RPBE predicts that ordered Si-for-Cu substitution (1 per 16 Cu sites) in Cu (space group Fm-3m, No. 225) (neutral Cu15Si cell of symmetry Im-3m, in tension along [110], other stresses relaxed) has a Cauchy stress at 8.8% tensile strain of 4.00 GPa and a Cauchy stress at 10% tensile strain of 3.61 GPa. HSE gives Si on Hf's site near the interface of monoclinic HfO2(001) on amorphous SiO2 (0.4 Å into the monoclinic HfO2 from interface 2, at a site bonded to 7 O) (remark: one site in one model; this method missed its lab check) an isotropic 17O hyperfine parameter at the most spin-polarized atom in charge state +1 of -45.1 MHz.